First-principles data

When the band of the bend of OH bonded to Si (one mode per cell) at the reacting site before the step Hf-O-H* + SiH(NMe2)3 → Hf-O-SiH(NMe2)2* + HNMe2 (earlier: HfCl4 binds at O-H and loses Cl as HCl, then H2O replaces the grafted group's Cl with OH, releasing HCl (three times)) on α-cristobalite SiO$_{2}$(101) with a single-silanol density of 4.9 nm⁻² (1.6 nm² cell) is calculated with GGA-PBEsol (remark: not checked against measurements; rough, from few k-points), the I$_{IR}$ per cell (in-plane, x + y) is 41 km/mol.
We ran rev-vdW-DF2 on the band of the wag of AsH2 bonded to Si (one mode per cell) at the reacting site after the step AsH3(g) → AsH2* + H* (at an adatom and the nearest rest atom (bare Si and bare Si)) on clean adatom-bearing Si(111)-2×2 (1.5 nm² cell) (remark: not checked against measurements; the product may have lower forms) and found that its IR intensity per cell from the dynamic dipole normal to the surface is 9.5 km/mol.
When the band of the bend of OH bonded to three Al (the lower in wavenumber of 2 such; one mode per cell) at the reacting site before the step O-H* + HfCl4 → O-HfCl3* + HCl on a-Al$_{2}$O$_{3}$ with 7.2 surface OH sites per nm² (1.1 nm² cell) is calculated with r2SCAN+rVV10 (remark: not checked against measurements; one small patch, and a learned potential made the glass; other bonds also changed, which the equation doesn't show), the IR intensity per cell from the dynamic dipole normal to the surface is 18 km/mol.
We ran rev-vdW-DF2 on the band of the skeletal bend at CH bonded to two C and Ru (mixed with the Ru-C stretch of CH bonded to two C and Ru; the lower in wavenumber of 2 such; one mode per cell) at the reacting site after the step C5H5* → C5H4* + H* (earlier: Cp is adsorbed alone) on adsorbate-free Ru(0001) (1.0 nm² cell) (remark: not checked against measurements; the product may have lower forms) and found that its IR intensity per cell from the dynamic dipole normal to the surface is 0.0 km/mol.
We ran rev-vdW-DF2 on the band of the antisymmetric deformation of CH3 bonded to Al and Mo (mixed with the antisymmetric deformation of CH3 bonded to Al; the higher in wavenumber of 2 such; one mode per cell) at the reacting site after the step AlMe3 → AlMe2* + Me* on adsorbate-free Mo(110) (1.1 nm² cell) (remark: not checked against measurements; the product may have lower forms) and found that its IR intensity per cell from the dynamic dipole normal to the surface is 1.1 km/mol.
When the band of the antisymmetric Si-H stretch of SiH3 bonded to Ge (2 modes per cell) at the reacting site after the step SiH4(g) → SiH3* + H* (at the two atoms of one dimer (bare Ge and bare Ge)) on (001) face of germanium (2×1 structure, rest of the surface covered with Cl) (2.6 nm² cell) is calculated with r2SCAN+rVV10 (remark: not checked against measurements; the product may have lower forms), the IR intensity per cell from the dynamic dipole normal to the surface is 1.2 km/mol.
We ran r2SCAN+rVV10 on the band of the antisymmetric deformation of CH3 bonded to C (mixed with the bend of CH bonded to two C and Ru; 3 modes per cell) at the reacting site after the step N-H* + Ru(EtCp)(dmpd) → N-Ru(EtCp)* + Hdmpd (dmpd = 2,4-dimethylpentadienyl) on β-Si$_{3}$N$_{4}$(0001) with 6.0 NH$_{2}$/nm² and 6.0 NH/nm² (1.5 nm² cell) (remark: not checked against measurements; the product may have lower forms) and found that its IR intensity per cell from the dynamic dipole normal to the surface is 5.9 km/mol.
We ran GGA-PBEsol on the band of the bend of CH bonded to two C and Ir (mixed with the C-C stretch of CH bonded to two C and Ir; the highest in wavenumber of 5 such; 2 modes per cell) at the reacting site before the step C5H5* + H* → CpH (earlier: CpH dissociates at a bond to H) on adsorbate-free Ir(111) (1.0 nm² cell) (remark: not checked against measurements) and found that its IR intensity per cell from the dynamic dipole normal to the surface is 0.0 km/mol.
When the band of the Hf-F stretch of F bonded to Hf and W (mixed with the symmetric Hf-O stretch of OH bonded to two Hf; the higher in wavenumber of 2 such; 2 modes per cell) at the reacting site after the step O-H* + WF6 → O-WF5* + HF on hydroxylated ($\bar{1}$11)-oriented monoclinic HfO$_{2}$ surface with 2.3 × 10¹⁴ terminal and 2.3 × 10¹⁴ bridging OH per cm² (1.3 nm² cell) is calculated with GGA-PBEsol (remark: not checked against measurements; other bonds also changed, which the equation doesn't show; the product may have lower forms; less sure, as it couples to atoms that were held), the IR intensity per cell from the dynamic dipole normal to the surface is 46 km/mol.
We ran r2SCAN+rVV10 on the band of the bend of OH bonded to two Zr (the higher in wavenumber of 2 such; one mode per cell) at the reacting site before the step O-HfCl3* + H2O → O-HfCl2(OH)* + HCl (earlier: HfCl4 binds at O-H and loses Cl as HCl) on ($\bar{1}$11) facet of monoclinic ZrO$_{2}$ hydroxylated to 4.5 bridging OH sites per nm² (1.3 nm² cell) (remark: not checked against measurements) and found that its IR intensity per cell from the dynamic dipole normal to the surface is 0.2 km/mol.